We ran PBEsol on orthorhombic ordered Cd0.75Hg0.25Se0.5Te0.5 (Amm2) and found that its reflectance at 589 nm is 31.68 %, its refractive index at 589 nm is 3.284, its extinction coefficient at 589 nm is 0.936, its refractive index at 193 nm is 1.627, its extinction coefficient at 193 nm is 2.221 and its onset of strong absorption (10 per μm) is 1.764 eV.
We ran PBEsol on orthorhombic InCuTe2 (Pmn21) ((001) in-plane biaxial strain of -1.5%) and found that its theoretical band gap is 0.00 eV. Experimentally, unstrained InCuTe2 (chalcopyrite, I-42d) has a band gap of 0.95 eV (298 K).
When orthorhombic MgPbSe2 (Amm2) is calculated with rev-vdW-DF2, the hole mass (harmonic mean over directions) is 0.163 m_e.
When tetragonal AuRb2K3O2Te (P-4m2) is calculated with HSE06, the theoretical band gap is 2.41 eV.
When C20H8Cl4N2 (P21/c) (at 2 GPa) is calculated with r²SCAN+D3(BJ), the theoretical smallest direct gap is 0.429 eV.
We ran r2SCAN on tetragonal Mn2B (I4/mcm) (biaxially strained by +3% in the (001) plane, cell otherwise fixed) and found that its density of states within about 0.2 eV of the Fermi level is 0.828 states/eV per atom, its energy relative to the unstrained cell is 35.78 meV/atom and its mean in-plane stress, positive in tension is 21.37 GPa.
When Hg2Mg5S7 (I-4m2) is calculated with HSE06 (remark: without LO-TO splitting), the highest zone-center phonon is 408 cm-1.
We ran HSE06 on hexagonal RhBa3C3N3 (P63/m) (+1.6% uniaxial deformation along [11-20]) and found that its theoretical smallest direct gap is 1.540 eV.